Cs2Mg3SnP4 (space group Cm), (100) surface by r2SCAN (remark: may be polar) -> γ_surf 0.37 J/m^2
Cd2SeS (space group R3m) by r2SCAN -> mass per unit volume 5.15 g/cm3, signed distance to the hull of all other phases (positive above) 9 meV/atom, atomisation energy per atom 2.68 eV/atom
monoclinic ordered Ga₀.₇₅Al₀.₂₅N (space group Pm) by r²SCAN's bands fitted to HSE06's (with spin-orbit coupling) -> HSE06+SOC band gap of the bands used 3.72 eV
monoclinic Sc₂SiO₅ (scandium oxyorthosilicate) (space group P2₁/c) by r2SCAN -> incompressibility 125 GPa